{"compound": "Ag2FeSnS4", "space_group": "Fmm2", "method": "HSEsol", "calculated band gap [eV]": 1.66}
{"compound": "MoN2", "space_group": "P-6m2", "system": "+1.5% biaxial strain in the (0001) plane", "method": "HSE06 hybrid DFT", "calculated band gap [eV]": 1.22}
{"compound": "MnCoNiAl", "space_group": "F-43m", "method": "LDA+SOC", "calculated band gap [eV]": 0.00}
{"compound": "ScGeSe3", "space_group": "Cmc21", "system": "-0.5% biaxial strain in the (010) plane", "method": "r2SCAN+rVV10", "calculated band gap [eV]": 0.00}